First-principles data

With r2SCAN meta-GGA, we obtain for Eu₃(BO₃)₂ in #15 a formation energy of -3.04 eV/atom.
Calculations on Sc₄NiAu₃Pb₄ in #215 with r2SCAN meta-GGA yield a density of 10.07 g/cm³, an energy above competing phases of -20 meV/atom, a cohesive energy of 4.15 eV/atom and a states at Fermi level of 0.28 per eV per atom.